With PET-OMat-S (machine-learned potential), we obtain for gallium at the aluminum position (GaAl) in Heusler ZrCo2Al (1 out of 8) a ΔE_sub of 0.3 eV.
Calculations on sodium at the aluminum position (NaAl) in orthorhombic MgAl2O4 (space group Cmcm) (1 out of 12) with PET-OMat-S (machine-learned potential) yield a ΔE_sub of 7.7 eV.
With DFT-LDA, we obtain for cadmium at the aluminum position (CdAl) in cubic Ni7Al (space group Fm-3m) (1 out of 4) (remark: doubtful: it includes the strain energy of another functional's geometry) a ΔE_sub of 2.5 eV.
With r2SCAN meta-GGA, we obtain for silver at the rhodium position (AgRh) (site 4 of 5) in monoclinic Rh10GeAs4 (space group C2/m) (1 out of 30) a ΔE_sub of 0.8 eV.
With MS-B86bl, we obtain for Te substituting for S in AgHgSBr (space group Pmma) (1 in 8) (remark: doubtful: it includes the strain energy of another functional's geometry) a ΔE_sub of -0.1 eV.
Calculations on phosphorus at the selenium position (PSe) (site 2 of 4) in monoclinic Hf2ZrSnSe8 (space group P2/m) (1 out of 16) with rVV10 yield a ΔE_sub of 1.8 eV.
With r2SCAN meta-GGA, we obtain for silicon at the germanium position (SiGe) in monoclinic In2SnGeTe4 (space group P2/m) (1 out of 4) a ΔE_sub of 0.7 eV.
With r2SCAN meta-GGA, we obtain for chromium at the magnesium position (CrMg) in geikielite (MgTiO3) (space group R-3) (1 out of 14) (remark: doubtful) a ΔE_sub of 2.5 eV.
With SevenNet-0 (machine-learned potential), we obtain for antimony at the arsenic position (SbAs) (site 2 of 5) in monoclinic BeAs2 (space group C2/c) (1 out of 16) a ΔE_sub of 0.2 eV.
Calculations on phosphorus at the sulfur position (PS) (site 3 of 4) in monoclinic Hg2Zn3S4Se (space group Cm) (1 out of 20) with optPBE-vdW (remark: doubtful: it includes the strain energy of another functional's geometry) yield a ΔE_sub of 1.9 eV.
With HSE06 hybrid DFT, we obtain for Cd substituting for Mg (next to 4 Mg and 12 Ni) in Mg3YNi8 (space group R3m) (1 in 12) (remark: doubtful: it includes the strain energy of another functional's geometry) a ΔE_sub of 0.6 eV.
Calculations on silver at the zinc position (AgZn) in wurtzite ZnTe (space group P63mc) (1 out of 18) with optB86b-vdW (remark: doubtful: it includes the strain energy of another functional's geometry) yield a ΔE_sub of 1.2 eV.
Calculations on nickel at the magnesium position (NiMg) (11-fold site) in hexagonal Mg9Si5 (space group P63/m) (1 out of 18) with r2SCAN meta-GGA yield a ΔE_sub of 1.0 eV.
With r2SCAN meta-GGA, we obtain for sulfur at the tellurium position (STe) (4-fold site) in orthorhombic Sc3Te4 (space group Pbam) (1 out of 16) a ΔE_sub of -1.0 eV.
Calculations on Ca substituting for Ir in IrO2 (space group P42/mnm) (1 in 8) with r2SCAN meta-GGA yield a ΔE_sub of -3.1 eV.
Calculations on niobium at the molybdenum position (NbMo) in hexagonal TaWMo2Co12 (space group P-6m2) (1 out of 6) with r2SCAN+rVV10 (remark: doubtful: it includes the strain energy of another functional's geometry) yield a ΔE_sub of -0.7 eV.
With optPBE-vdW, we obtain for platinum at the silicon position (PtSi) in wurtzite-stannite Cu2CdSiS4 (1 out of 4) (remark: doubtful: it includes the strain energy of another functional's geometry) a ΔE_sub of 2.7 eV.
With r2SCAN meta-GGA, we obtain for aluminum at the silicon position (AlSi) in hexagonal Mn2Ni3Si (space group P63/mmc) (1 out of 6) a ΔE_sub of 0.5 eV.
With HSE06 hybrid DFT, we obtain for Pt substituting for Ni in Nb3Ni (space group Pm-3n) (1 in 8) a ΔE_sub of -1.9 eV.
With r2SCAN meta-GGA, we obtain for lead at the tungsten position (PbW) in hexagonal WC (space group P-6m2) (1 out of 18) a ΔE_sub of 8.0 eV.
Calculations on molybdenum at the zirconium position (MoZr) in tetragonal ZrNbRu2 (space group P4/mmm) (1 out of 8) with DFT (PBEsol) yield a ΔE_sub of 1.1 eV.
Calculations on H substituting for F in SrPO3F (space group P21/c) (1 in 4) with optB88-vdW (remark: doubtful: it includes the strain energy of another functional's geometry) yield a ΔE_sub of 3.5 eV.
With r2SCAN+D3(BJ), we obtain for phosphorus at the sulfur position (PS) (site 1 of 4) in monoclinic HfZrNb2S8 (space group C2/m) (1 out of 16) (remark: doubtful) a ΔE_sub of 1.6 eV.
With optB86b-vdW, we obtain for S substituting for O (site 2 of 4) in Ga2GeO5 (space group Pnnm) (1 in 20) (remark: doubtful: it includes the strain energy of another functional's geometry) a ΔE_sub of 3.2 eV.